Q: What does hybrid DFT (HSE06) give for Fe7SnAl4 (P-3m1, trigonal) (fixed Fe7GaAl4 cell)?
A: The total magnetic moment per atom is 1.52 μB/atom.

Q: What does DFT (r2SCAN) give for ditungsten pentoxide (C2/c, monoclinic) ((001) in-plane biaxial strain of -1%)?
A: The maximum first-shell bond length around tungsten is 2.097 Å and the lattice strain perpendicular to the (001) planes is 1.120 %.

Task: estimate the DFT (r2SCAN) result for Ga4In3N7 (R3m).
Answer: elastic Debye temperature θ_D 482.3 K

Task: estimate the DFT (PBEsol) result for Ca2MgAuN (P4/mmm, tetragonal).
Answer: cell volume per atom 19.4 A^3/atom

Q: What does HISS give for ordered Ga0.25Al0.75P0.5As0.5 (Amm2, orthorhombic) ((010) in-plane biaxial strain of -0.8%)?
A: The calculated band gap E_g is 2.16 eV.

Q: What does DFT (PBEsol) give for BaCuBiS3 (P2_1/m, monoclinic) (uniaxial [010] strain of +1.5%, laterally clamped)?
A: The E_strain is 1.671 meV atom⁻¹ and the stress along the uniaxial loading direction (positive for tension) is 1.566 GPa.

Q: What does hybrid DFT (HSE06) give for Sr3MoO6 (P2_1/c, monoclinic) (+2% biaxial strain parallel to (100), zero out-of-plane strain)?
A: The calculated smallest valence-to-conduction band gap at the same k-point is 3.797 eV.

Q: What does AM05 give for rock-salt barium monoxide (Fm-3m, cubic) ([001], [110] shear strain component = +4.5%) (remark: doubtful)?
A: The conduction-band effective mass is 0.48 mₑ.
Measurements on unstrained BaO (phase not stated) find an electron mass of 0.86 m_e (500 to 700 K, polaron, Hall mobility).